Calculated properties

BeCr₂SiB₂ in No. 38 | r²SCAN | net magnetic moment μ 0.00 Bohr magnetons per atom
TaHf₃C₄ in No. 221 | r²SCAN | net magnetic moment μ 0.00 Bohr magnetons per atom
Ga in No. 15 | phonons alone in r2SCAN, at 300 K (remark: relaxed again into space group Cmcm) | electronic mean free path ℓ at T = 300 K from r²SCAN, with any spin–orbit coupling correction included 8.0 nm | resistivity due to phonon scattering at 300 K, calculated with the r2SCAN functional and any correction for spin-orbit interaction 9.76 μΩ-cm
PtOsRe₈ in No. 11 | r²SCAN | net magnetic moment μ 0.00 Bohr magnetons per atom
RbIrNbO6 in Cm | r²SCAN | net magnetic moment μ 0.00 Bohr magnetons per atom
GaY₄La₂Li₂ in No. 139 | r²SCAN | G-modulus 23 GPa | E-modulus 56 GPa
SnZrMg₂O₆ in No. 146 | r²SCAN | ρ_calc 5.15 g cm⁻³ | formation energy with respect to competing phases 64 meV atom⁻¹ | atomization energy per atom 5.76 eV per atom
Zr₂Si₃ in No. 59 | r²SCAN | net magnetic moment μ 0.00 Bohr magnetons per atom